Computed values

r²SCAN-D4//ωB97X-D3(BJ) gives the gas-phase ion-pair formation e⁻ + YCl2(NHMe) → YCl(NHMe)⁺ + Cl⁻ + e⁻ (remark: not checked against measurements) a 0 K thermochemical threshold energy of 7.65 eV.

PBE0-D3(BJ)//ωB97X-D3(BJ) predicts that the gas-phase dissociative ionization e⁻ + InMe(OSiMe3) → InMe + OSiMe3⁺ (rearranged) + 2 e⁻ (remark: not checked against measurements) has a 0 K thermochemical threshold energy of 8.64 eV.

B2GP-PLYP-D3(BJ)//ωB97X-D3(BJ) predicts that the electron-impact fragmentation of BCl3(OH2) gas into the anion BCl3⁻ and the cation H2O⁺ (remark: not checked against measurements) has a 0 K thermochemical threshold energy of 12.18 eV.

PBE0-D3(BJ)//ωB97X-D3(BJ) predicts that the gas-phase ion-pair formation e⁻ + GeH2Me2 → GeH2Me⁺ + CH3⁻ + e⁻ (remark: not checked against measurements) has a 0 K thermochemical threshold energy of 10.67 eV.